Simulation summary

Q: What does PBEsol give for Na2In2Se3Te (space group C2)?
A: The lowest zone-centre optic mode frequency (negative when imaginary) is 38.36 cm-1, the mean clamped-ion dielectric constant is 5.775 and the static refractive index n(0) averaged over directions is 2.403.

Task: estimate the LDA result for NaBaAgSnTe$_{2}$S$_{2}$ (space group C2, No. 5) (remark: doubtful: it includes the strain energy of another functional's geometry).
Answer: ΔH$_{f}$ -0.82 eV atom⁻¹